{"formula": "MFM capacitor at V = 0 (film: Pca21 ZrO₂ (001), both electrodes: Mo (110))", "case": "8 cation planes thick, bcc Mo strained to fit the film, abrupt single-domain model, polarization counted from cubic fluorite, with 1/2 O added and 1/2 H added for each outermost cation at its top interface, polarized toward the top interface, planes counted from the interface that the polarization points away from", "xc": "r2SCAN+rVV10", "remark": "not checked against measurements", "out-of-plane polar cation–anion displacement δ_z in cation plane 8 [angstrom]": 0.30}